Simulation summary

| Compound | Space group | System | Functional | Remark | Diffusion barrier along [100] without ZPE correction [eV] | Zero-point-corrected activation energy for migration in the [100] direction [eV] |
|---|---|---|---|---|---|---|
| TiSi2 | Fddd, no. 70 | phosphorus diffusing interstitially, at rest P takes a site of Si and pushes that atom out, with a the shortest axis and c the longest | r²SCAN | not checked against measurements; a lower, broken-up form of the interstitial isn't counted; an unconverged hop may be higher; the path seems to pass a lower site, so the real barrier is higher | 0.24 | 0.22 |